Computed values

LaRh2ZnSi (P4/nmm), (101) surface, ending in half a plane of La over RhZn
functional: DFT-r2SCAN
electron work function: 3.1 eV

EuCuO2 (R-3m), (01-12) surface, ending in O over EuCu
functional: DFT-r2SCAN
electron work function: 4.2 eV

SrCoZn2Ga (P4/mmm), (100) surface, ending in SrZn over CoZnGa
functional: DFT-r2SCAN
electron work function: 3.2 eV

TlAuNa4 (Fmmm), (0 1 0)-oriented surface, outermost layer Na2Tl2, subsurface 3 Na
functional: DFT-r2SCAN
electron work function: 3.1 eV

InHf (P4/mmm), (1 0 1)-oriented surface, outermost layer InHf, subsurface InHf
functional: DFT-r2SCAN
electron work function: 4.2 eV

CuScGe (P-62m), (0001)-oriented surface, outermost layer Sc3Ge, subsurface Cu3Ge2
functional: DFT-r2SCAN
electron work function: 3.9 eV

FeSb2O6 (P4_2/mnm), (1 1 0)-oriented surface, outermost layer 3 O, subsurface Fe2Sb4O6
functional: DFT-r2SCAN
electron work function: 5.7 eV

T2-V5SiB2, (1 0 1)-oriented surface, outermost layer half a plane of V, subsurface B, V and V
functional: DFT-r2SCAN
electron work function: 4.1 eV